DFT results

compound, system, method, remark, net spin on the atom (in its Voronoi cell) [electrons]
m-hafnium oxide, "substitutional S impurity at the O site next to a substitutional Si impurity at the Hf site, charge +1, spin 1/2, on the O site with 4 Hf at a mean 2.20 Å, about C1 symmetry, nucleus: Si with 4 O at 1.66 to 1.83 Å and 1 S at 2.18 Å, part of the defect, 2.18 Å from the atom with the most spin", DD-PBE0 on HSE06 geometries, this charge is never the stable one, -0.005